Formula, Case, Theory, Remark, Result
clean Ru(101̄0), "tetrakis(dimethylamido)hafnium adsorbed on a full inhibitor layer of aniline (bound by aniline → C6H6N* + ½ H2; 3.3 per nm²), cell footprint 0.92 nm²", r2SCAN+rVV10, crowded by its periodic images; r2SCAN+rVV10's magnetism here may be an artefact, shortest distance from the molecule's H to an inhibitor's C 2.57 Å; height of the precursor's Hf above the undisturbed layer's top heavy atom 1.7 Å; net Bader charge of the adsorbed molecule -0.01 e
clean W(110), "(tert-butylimido)tris(dimethylamido)tantalum adsorbed on a full inhibitor layer of aniline (bound by aniline → C6H6N* + ½ H2; 2.7 per nm²), cell footprint 1.48 nm²", r2SCAN+rVV10, -, shortest distance from the molecule's H to an inhibitor's C 2.51 Å; height of the precursor's Ta above the undisturbed layer's top heavy atom 1.7 Å; net Bader charge of the adsorbed molecule -0.01 e